pseudomorphic Re on Nb(110) was studied in GGA-PBEsol (remark: the same calculation in r2SCAN+rVV10 missed its lab check on wetting), where its layer 1 addition energy per atom, relative to the equilibrium bulk metal (negative: wets) equals 0.35 eV, its energy per atom to add ML 2, referenced to strain-free bulk metal equals 0.59 eV, its energy per atom to add ML 3, referenced to strain-free bulk metal equals 0.18 eV, its first-monolayer wetting energy per unit area relative to the bulk metal (negative = wetting) equals 0.73 J m-2, its −E_ads per atom for the first monolayer, relative to free atoms (positive = bound) equals 8.44 eV and its energy per film atom to move the first monolayer from on top of the substrate to just below its top layer equals -0.51 eV.
Within GGA-PBEsol, pseudomorphic Re on Al(111) (remark: the same calculation in r2SCAN+rVV10 missed its lab check on wetting) is found to have a layer 1 addition energy per atom, relative to the equilibrium bulk metal (negative: wets) of 1.09 eV, an energy per atom to add ML 2, referenced to strain-free bulk metal of -0.46 eV, an energy per atom to add ML 3, referenced to strain-free bulk metal of 0.30 eV, a first-monolayer wetting energy per unit area relative to the bulk metal (negative = wetting) of 2.50 J m-2, a −E_ads per atom for the first monolayer, relative to free atoms (positive = bound) of 7.70 eV and an energy per film atom to move the first monolayer from on top of the substrate to just below its top layer of -1.10 eV.